Calculated properties

[r2SCAN + T-matrix and Boltzmann transport] 4H-SiC in P6_3mc, no. 186, Cd_Si, 4H, hex. Si site, net charge -2, 1E+20 defects/cc, excl. free-carrier scattering (remark: this method missed its lab check on dopants that give free carriers; the defect's scattering is probably a little low): mean phonon-defect scattering rate τ⁻¹ at a frequency of 2 THz = 1.3 ns⁻¹, mean phonon-defect scattering rate τ⁻¹ at a frequency of 3 THz = 21 ns⁻¹, mean phonon-defect scattering rate τ⁻¹ at a frequency of 4 THz = 690 ns⁻¹, mean phonon-defect scattering rate τ⁻¹ at a frequency of 6 THz = 73 ns⁻¹, mean phonon-defect scattering rate τ⁻¹ at a frequency of 8 THz = 69 ns⁻¹, mean phonon-defect scattering rate τ⁻¹ at a frequency of 12 THz = 91 ns⁻¹